Simulation summary

AlCu2Pt6 (#136) by r²SCAN -> resistivity × MFP, worst axis 14.5 ×10⁻¹⁶ Ω m²